Calculated properties

compound  symmetry  system  theory  conduction band minimum below the vacuum level [eV]
(101)-oriented tetragonal Ag$_2$CdI$_4$ surface  I$\bar{4}$2m, No. 121  17.0-Å-thick slab  PBEsol  3.95
(11$\bar{2}$0)-oriented PbSnTe$_2$ surface  R$\bar{3}$m, No. 166  4.5-Å-thick slab  HSE06  3.53
(11$\bar{2}$0)-oriented KBiSSe surface  R3m, No. 160  4.2-Å-thick slab  WC  2.30
CdMn$_2$Br$_6$  C2/m, No. 12  atomically thin sheet, 1 layer thick  TM  4.12